## B2O6SrZr (P6_3/m, No. 176)
r²SCAN results
formation energy from the elements: -3.17 eV atom⁻¹

## CrO6Sc2Zn (P-1, No. 2)
r2SCAN+U results
formation energy from the elements: -2.88 eV atom⁻¹

## Mn5PtAs2 (P21/c)
r2SCAN+rVV10 results
formation energy from the elements: -0.34 eV atom⁻¹

## BaInNiO4 (Pmmn, No. 59)
r2SCAN+U results
formation energy from the elements: -1.85 eV atom⁻¹

## CoIn2Ir3Ni (P6_3/mmc, No. 194)
r²SCAN results
formation energy from the elements: 0.10 eV atom⁻¹

## NiHf2N2 (I4/mmm)
r²SCAN results
formation energy from the elements: -1.56 eV atom⁻¹

## Bi2O3 (Fdd2, No. 43), spin polarization neglected
r²SCAN results
formation energy from the elements: -1.13 eV atom⁻¹
lab value: Bi2O3 (monoclinic, P21/c): formation enthalpy -574 kJ/mol (298 K)

## BiCoRh (I-4m2, No. 119)
r2SCAN+rVV10 results
formation energy from the elements: 0.26 eV atom⁻¹

## BaMn3Se4 (P6522)
r²SCAN results
formation energy from the elements: -1.28 eV atom⁻¹

## F8NbRh (C2/m, No. 12)
r2SCAN+rVV10 results
formation energy from the elements: -2.56 eV atom⁻¹

## Bi2SnTe5 (P4/mmm, No. 123)
r2SCAN+rVV10 results
formation energy from the elements: -0.07 eV atom⁻¹

## CrO5P (Pnma, No. 62)
r2SCAN+U results
formation energy from the elements: -2.08 eV atom⁻¹

## AlInNiO4 (P222_1, No. 17)
r2SCAN+U results
formation energy from the elements: -2.23 eV atom⁻¹

## MgB12H12 (R-3)
r²SCAN results
formation energy from the elements: -0.27 eV atom⁻¹

## Al2As2BeTe (P3m1, No. 156)
r2SCAN+rVV10 results
formation energy from the elements: -0.54 eV atom⁻¹

## LaMoN3 (Pna2_1, No. 33)
r²SCAN results
formation energy from the elements: -1.09 eV atom⁻¹

## In3La3Ru2 (C2/m, No. 12)
r²SCAN results
formation energy from the elements: -0.55 eV atom⁻¹

## Hf2Li3NaS6 (C2/m, No. 12), spin polarization neglected
r²SCAN results
formation energy from the elements: -1.62 eV atom⁻¹

## GdNbSiN4 (Cc)
r2SCAN+rVV10 results
formation energy from the elements: -1.41 eV atom⁻¹

## Ga2MnP4Zn2 (Pbcm, No. 57)
r2SCAN+rVV10 results
formation energy from the elements: -0.28 eV atom⁻¹

## Bi3Ca8CoN3 (P4/mmm, No. 123)
r2SCAN+rVV10 results
formation energy from the elements: -1.09 eV atom⁻¹

## CaIn2MgO5 (Cmcm, No. 63)
r²SCAN results
formation energy from the elements: -2.39 eV atom⁻¹

## C2NaO6Sc (R-3, No. 148)
r²SCAN results
formation energy from the elements: -2.25 eV atom⁻¹

## CaOZr (P4/nmm, No. 129)
r²SCAN results
formation energy from the elements: -1.96 eV atom⁻¹